formula & space group & method & remark & excess enthalpy over a mechanical mixture of C222 Rb2Cu2HfTe4 and C222 Rb2Ag2HfTe4 [meV/atom] \\
\hline
orthorhombic Rb2CuAgHfTe4 & C222, orthorhombic & HSE06 & doubtful: it includes the strain energy of another functional's geometry & -0.960 \\